Formula & Symmetry & Functional & Calculated band-gap energy [eV] \\
\hline
BaPtC$_2$ (barium platinum carbide) & P4/mmm & DFT-HSE06 & 0.4 \\
Na-Sr-Bi compound NaSrBi & P-62m & HSEsol & 0.8 \\
CsTl$_2$F$_7$ (cesium thallium fluoride) & I4/mmm & DFT-HSE06 & 3.1 \\
BaCd2V2O8 & P-3 & DFT-HSE06 & 5.2 \\